DFT results

NbCd8Zn7Si16P32 (space group No. 82) was studied in hybrid DFT (HSE06), where its theoretical band gap equals 0.8 eV.

Within hybrid DFT (HSE06), Lu17Al6HfO36 (space group P1) is found to have a theoretical band gap of 1.1 eV.